Task: estimate the harmonic transition-state theory on r2SCAN+rVV10//rev-vdW-DF2 result for CH$_2$NH$_2$* → CHNH$_2$* + H* on Ru(10$\bar{1}$1) (remark: the same calculation in rev-vdW-DF2 missed its lab check on barriers).
Answer: log10 of the forward rate constant in s⁻¹ (200 °C) 10.4, log10 of the forward rate constant in s⁻¹ (300 °C) 10.8, log10 of the forward rate constant in s⁻¹ (400 °C) 11.2 and log10 of the backward rate constant in s⁻¹ (300 °C, per site at unit coverages) 6.7

Q: What does HSE06 on r2SCAN geometries give for an O atom (bonded to 2 Ga and 1 Zn; to 1 In, 2 Ga and 1 Zn without the defect; 3.40 Å from the defect) at an O vacancy (charge +2; the missing O was bonded to 1 In and 2 Ga; nearest metals Ga at 1.9 Å, Ga at 2.0 Å, In at 2.6 Å, In at 3.0 Å and Zn at 3.5 Å) in reduced-density amorphous InGaZnO$_4$ (ρ = 5.24 g cm⁻³) (remark: such values missed their lab check; a learned potential made the glass)?
A: The quadrupole coupling C_Q of ¹⁷O is 5.01 MHz.

Task: estimate the transition-state theory on RPBE with r2SCAN+rVV10's prefactor result for a single W adatom on the Mo_0.75Si_0.25 top layer of Mo(110) (remark: not checked against measurements; the added element's arrangement is assumed).
Answer: rate per path of hopping in the easiest direction (25 °C) 0.00011 s⁻¹, rate per path of hopping in the easiest direction (100 °C) 0.22 s⁻¹, rate per path of hopping in the easiest direction (250 °C) 1300 s⁻¹ and rate per path of hopping in the easiest direction (400 °C) 160000 s⁻¹

Q: What does r2SCAN meta-GGA give for an Ru atom dissolved interstitially in amorphous GeSe$_2$ (charge +1, mean over cells' lowest sites) (remark: this method missed its lab check; a learned potential made the glass; the guest binds to a flaw of the glass in some cells; an electronic state is unsure)?
A: The distance from Ru to its nearest atom is 2.37 Å.

Task: estimate the r2SCAN meta-GGA result for Si substituting for Ni at the metastable form of the coincidence interface of Si-terminated NiSi2(111) with N-terminated TiN(111) (one antisite atom per 0.88 nm², matched at 7:12 surface cells, rotated by 10.9°, TiN strained by -2.8% and -2.8%) (remark: this method missed its lab check; an idealized interface, with no sites tried inside the TiN; the clean interface may be only metastable; the conductor would break within itself first; the fracture surfaces are metastable).
Answer: Rice-Wang change in the work of separation per antisite atom (negative if embrittling) (antisite atom on the NiSi2 fracture surface) -0.83 eV and change in the work of separation per area (antisite atom on the NiSi2 fracture surface) -0.15 J/m²

Q: What does HSE06 hybrid DFT give for the (H$_{\mathrm{i}}$ + Ge$_{\mathrm{Si}}$) complex in diamond cubic silicon in #227 (net spin 0 μB at charge +1 and 1 μB at charge 0) (remark: one charge is never the lowest (negative U); such values missed their lab check)?
A: The relaxation energy (charge +1, from the geometry of charge 0) is 0.04 eV, the Huang Rhys factor (charge +1, from the geometry of charge 0) is 1.5, the effective phonon energy (charge +1, along the +1/0 configuration coordinate) is 28 meV, the relaxation energy (charge 0, from the geometry of charge +1) is 0.04 eV, the Huang Rhys factor (charge 0, from the geometry of charge +1) is 1.4 and the effective phonon energy (charge 0, along the +1/0 configuration coordinate) is 25 meV.

Q: What does rev-vdW-DF2 give for IrCl(CO)* → IrCl* + CO* over the Si-terminated (011) facet of IrSi (b < a < c)?
A: The Ir-C distance in the transition state (breaking bond) is 2.62 Å, the magnitude of the transition state's imaginary frequency (rigid slab) is 115 cm-1, the net Bader charge on the adsorbate in the transition state is -0.98 e and the zero-point correction to the forward barrier is -0.02 eV.

Task: estimate the r2SCAN ΔSCF on r2SCAN+rVV10 geometries result for a Hf atom (in C6H16HfN2; bonded to 2 N, and to 2 O of the surface) of the adsorbed product of the step O-H* + O-Hf(NEtMe)3* → (O)2Hf(NEtMe)2* + HNEtMe (earlier: Hf(NEtMe)4 binds at O-H and loses NEtMe as HNEtMe) on low-cristobalite SiO$_2$ (101) facet terminated by single silanols at 4.9/nm² (coverage 0.61 per nm²) (remark: its lab check passed, but had no case like this; its calibration, in a metal, may not carry over; the product may have lower forms; less sure for a transition metal in a compound).
Answer: core-level Hf 4f7/2 binding energy (from the vacuum level of the adsorbate-free surface, calibrated to one measured line) 21.77 eV

Q: What does TASK give for (N_O + F) near the a-SiO$_2$/a-InGaZnO$_4$ interface (model 2) (6.4 Å into the amorphous InGaZnO4 from interface 1) (remark: one site in one model; a metastable level in HSE06; the glass itself may hold the carrier; includes a wider rearrangement of the stack; an unsure charge correction; the same calculation in HSE06 missed its lab check)?
A: The transition level above valence band of amorphous InGaZnO4 (+3/+2) is 1.61 eV.

Q: What does r2SCAN-D4//ωB97X-D3(BJ) give for electron-impact ion-pair formation from gas-phase HOCl giving OH⁺ and Cl⁻ (remark: not checked against measurements)?
A: The thermochemical threshold energy at 0 K is 11.71 eV.

Q: What does r2SCAN-D4//PBE0-D3(BJ) give for the gas-phase reaction W(CO)5(SMe2) → W(CO)4(SMe2) + CO (remark: this method missed its lab check)?
A: The bond dissociation enthalpy at 298 K is 188.2 kJ/mol.

Task: estimate the scalar-relativistic r2SCAN result for an isolated pair of neutral As and Sb atoms (lowest electronic state found, head-on collision, by centre-of-mass energy) (remark: not checked against measurements).
Answer: distance of closest approach (at 1 eV) 1.845 Å, distance of closest approach (at 3 eV) 1.776 Å, distance of closest approach (at 10 eV) 1.627 Å, distance of closest approach (at 30 eV) 1.417 Å, distance of closest approach (at 100 eV) 1.142 Å and distance of closest approach (at 300 eV) 0.904 Å

Task: estimate the r2SCAN meta-GGA result for a Ga atom (bonded to 5 O; 3.94 Å from the defect) at an O vacancy holding two H (charge 0; as two H on metals; the missing O was bonded to 3 Ga; nearest metals Ga at 1.6 Å, Ga at 1.8 Å, Ga at 2.7 Å, Ga at 2.8 Å and Ga at 3.4 Å) in amorphous Ga$_2$O$_3$ (remark: such values missed their lab check; a learned potential made the glass).
Answer: quadrupole coupling C_Q of ⁷¹Ga -14.1 MHz and field-gradient asymmetry η 0.61

Task: estimate the r2SCAN meta-GGA result for the (311) face of titanium nitride (TiN) in #225 (15.3 Å slab, with a stepped cut in a cell of 5.18 × 5.98 Å at 107°) (remark: r2SCAN probably overstates the clean faces' magnetism).
Answer: work function 3.8 eV
In experiments on TiN (Fm-3m), the work function is 3.74 eV.

Task: estimate the r2SCAN ΔSCF on r2SCAN+rVV10 geometries result for an N atom (in C6H15NSi; bonded to 2 C and Si) of reacted SiH3(NiPr2) (split into C6H15NSi (on Co) and 2 × H (on Co)) on clean Co(0001) surface (coverage 1.19 per nm²) (remark: not checked against measurements; other products may be lower; the hole is probably overscreened in this small cell).
Answer: core-level N 1s binding-energy shift (relative to N bonded to 2 C and Si in gaseous SiH3(NiPr2), after adding the adsorbate-free surface's work function) -0.34 eV and final-state (screening) part of the N 1s shift (relative to N bonded to 2 C and Si in gaseous SiH3(NiPr2), after adding the adsorbate-free surface's work function) -2.21 eV

Q: What does HSE06 on r2SCAN geometries give for an O atom (bonded to 2 In and 1 Zn; to 2 In and 2 Zn without the defect; 2.30 Å from the defect) at an O vacancy holding one H (charge +1; as H on metal; the missing O was bonded to 3 In and 1 Zn; nearest metals Zn at 2.0 Å, In at 2.1 Å, In at 2.2 Å, In at 2.7 Å and Zn at 2.8 Å) in non-crystalline In-Zn oxide of metal composition In:Zn = 1:3 (remark: such values missed their lab check; a learned potential made the glass; the sign means little, as η is near 1)?
A: The quadrupole coupling C_Q of ¹⁷O is 2.92 MHz.